At the AM05 level, HfVO₄ (space group #65) shows a mean density of states in a window of roughly ±0.2 eV centred on E_F of 0.604 states/eV per atom, a spin polarization near the Fermi level of 100 % and a maximum atom-resolved spin moment of 0.992 μ_B.
At the rev-vdW-DF2 level, TaReS4 (space group P-6m2) shows a mean density of states in a window of roughly ±0.2 eV centred on E_F of 0.730 states/eV per atom.
At the LDA (VWN) level, Mo5Ni (space group Cmmm) (at 7.5 GPa) shows a mean density of states in a window of roughly ±0.2 eV centred on E_F of 0.984 states/eV per atom.
At the rVV10 level, hexagonal close-packed Mg shows a mean density of states in a window of roughly ±0.2 eV centred on E_F of 0.381 states/eV per atom and an average Fermi velocity of 10.53 10⁵ m/s.
According to r2SCAN, a sheet of HfTaSe₂Te₂ (+4% uniaxial strain along a shortest lattice vector) has a mean density of states in a window of roughly ±0.2 eV centred on E_F of 0.450 states/eV per atom.
At the PBEsol level, VPtSi (space group #216) (on the lattice of VCoSi) shows a mean density of states in a window of roughly ±0.2 eV centred on E_F of 0.839 states/eV per atom, an average Fermi velocity of 2.429 10⁵ m/s, a spin polarization near the Fermi level of 22.30 % and a maximum atom-resolved spin moment of 0.591 μ_B.
According to PBE, ScTaPd₆ (space group #123) (+1.5% uniaxial strain along [110]) (remark: doubtful) has a mean density of states in a window of roughly ±0.2 eV centred on E_F of 0.249 states/eV per atom.
According to revPBE, Zr₂CB (space group #123) has a mean density of states in a window of roughly ±0.2 eV centred on E_F of 0.354 states/eV per atom and an average Fermi velocity of 6.840 10⁵ m/s.
According to revTPSS, rock-salt NbN (at 10 GPa) has a mean density of states in a window of roughly ±0.2 eV centred on E_F of 0.482 states/eV per atom and an average Fermi velocity of 8.277 10⁵ m/s.
At the PBE level, WRh3 (space group P63/mmc) (+2% biaxial strain in the (0001) plane) shows a mean density of states in a window of roughly ±0.2 eV centred on E_F of 0.752 states/eV per atom and an average in-plane stress (tensile positive) of 9.020 GPa.
According to r2SCAN+D3(BJ), 2Ha-TaSe₂ has a mean density of states in a window of roughly ±0.2 eV centred on E_F of 0.765 states/eV per atom and a total energy with respect to the R3m structure of 2.48 meV atom⁻¹.
According to PW91, NbW₃ (space group #65) has a mean density of states in a window of roughly ±0.2 eV centred on E_F of 0.418 states/eV per atom.
According to PW91, TaN (space group #186) has a mean density of states in a window of roughly ±0.2 eV centred on E_F of 0.213 states/eV per atom and an average Fermi velocity of 2.968 10⁵ m/s.
At the r2SCAN level, Ca3BaO (space group Pm-3m) shows a mean density of states in a window of roughly ±0.2 eV centred on E_F of 0.515 states/eV per atom.
According to r2SCAN, L12 TaRh₃ has a mean density of states in a window of roughly ±0.2 eV centred on E_F of 0.494 states/eV per atom and an average Fermi velocity of 5.572 10⁵ m/s.
According to LDA, ZrWN₂ (space group #123) (at 4.5 GPa) has a mean density of states in a window of roughly ±0.2 eV centred on E_F of 0.496 states/eV per atom and an average Fermi velocity of 6.335 10⁵ m/s.